DFT results

Formula & System & Method & on-site IFC of Bi (isotropic) [eV/Å²] \\
\hline
B1 magnesium monoxide & substitutional bismuth on the magnesium site (BiMg), charge state +3 & HSE06 & 40.0 \\